{"formula": "O₆Sr₂TaZr", "sg": "I4/m, No. 87", "xc": "r2SCAN meta-GGA", "ΔH_f [eV/atom]": -3.3}
{"formula": "Mg₂PbTe₄Zn", "sg": "Cm, No. 8", "xc": "HSE06 hybrid DFT", "remark": "doubtful: it includes the strain energy of another functional's geometry", "ΔH_f [eV/atom]": -0.7}
{"formula": "AuCu₂In₂NiTa₂", "sg": "P4̄m2, No. 115", "xc": "r2SCAN+rVV10", "ΔH_f [eV/atom]": 0.1}
{"formula": "B₄NP₂Sb", "sg": "P3m1, No. 156", "xc": "RPA@r2SCAN", "ΔH_f [eV/atom]": 0.1}
{"formula": "UPd2Ge2", "sg": "I4/mmm", "xc": "BEEF-vdW", "remark": "not the ground state", "ΔH_f [eV/atom]": -0.5}
{"formula": "TaSn2Pt2S10", "sg": "C2/m", "xc": "SCAN+rVV10", "remark": "doubtful: it includes the strain energy of another functional's geometry", "ΔH_f [eV/atom]": -0.6}
{"formula": "Bi₃S₂Sb₂", "sg": "C2/m, No. 12", "xc": "DFT-LDA", "remark": "doubtful: it includes the strain energy of another functional's geometry", "ΔH_f [eV/atom]": -0.1}
{"formula": "Bi₂Tl", "sg": "P6/mmm, No. 191", "xc": "MACE-MPA-0 (machine-learned potential)", "ΔH_f [eV/atom]": 0.0}
{"formula": "Hg₄Se₇TeZn₄", "sg": "P3m1, No. 156", "xc": "DFT (PBEsol)", "ΔH_f [eV/atom]": -0.4}
{"formula": "Pd3WSSe4", "sg": "P3m1", "xc": "HSE06 hybrid DFT", "remark": "doubtful: it includes the strain energy of another functional's geometry", "ΔH_f [eV/atom]": 0.0}
{"formula": "CaY2TiP4", "sg": "P2/m", "xc": "DFT (PBEsol)", "ΔH_f [eV/atom]": -1.3}
{"formula": "BaGeO₆Os", "sg": "P312, No. 149", "xc": "vdW-DF-C09", "remark": "doubtful: it includes the strain energy of another functional's geometry", "ΔH_f [eV/atom]": -1.9}